Task: estimate the HSE06 hybrid DFT result for the titanium vanadium oxide Ti₂VO₄ (Fdd2, #43).
Answer: ΔE_f -2.89 eV atom⁻¹

Q: What does r2SCAN meta-GGA give for AcSn₅ intermetallic (Immm, #71)?
A: The density is 7.66 g/cm^3, the energy relative to competing phases is 2 meV per atom, the cohesive energy (E_coh) is 3.64 eV atom⁻¹ and the total DOS at the Fermi energy is 0.49 per eV per atom.

Task: estimate the r2SCAN meta-GGA result for the palladium aluminum tungsten oxide PdAl₇W₁₂O₄₈ (P1, #1).
Answer: bulk modulus K 35 GPa

Task: estimate the G0W0 with spin-orbit coupling result for the potassium barium vanadium oxide KBaVO₄ (Pnma, #62).
Answer: calculated band gap E_g 6.68 eV